Computed values

Crystal	Symmetry	Functional	Result
Ir₂NbHfLa	I4̄m2, #119	DFT-r2SCAN	reflectance (450 nm) 44 %; reflectance (550 nm) 53 %; reflectance (633 nm) 53 %; reflectance (650 nm) 53 %
BiIn₂Sr	P4/mmm, #123	r2SCAN+rVV10	energy of formation -0.49 eV/atom
Au₂CdBr₄	I4̄2m, #121	r2SCAN+rVV10	energy above hull 232 meV/atom; cohesive energy 2.41 eV/atom; density 6.65 g/cm³; formation energy with spin-orbit coupling -0.256 eV/atom
WTaO₄	Cmmm, #65	r2SCAN+U	mean Bader charge (Ta) 3.02 e; mean Bader charge (W) 2.13 e; mean Bader charge (O) -1.29 e
ScLaTe₃	Pnma, #62	DFT-HSE06	calculated band gap 0.19 eV
Rh₉FeCr₂	P4/mmm, #123	DFT-r2SCAN	net moment 0.01 μB/atom
CaAg₂Cs₃Br₉	P3̄m1, #164	r2SCAN+rVV10	plasma frequency 1.01 eV; rms Fermi velocity 2.34 ×10⁵ m/s; resistivity times mean free path 122 ×10⁻¹⁶ Ω m²; lowest plasma frequency 0.66 eV; highest plasma frequency 1.14 eV; resistivity times mean free path along best axis 98.2 ×10⁻¹⁶ Ω m²
Hf₃Ra₄S₁₀	I4/mmm, #139	r2SCAN+rVV10	calculated band gap 1.03 eV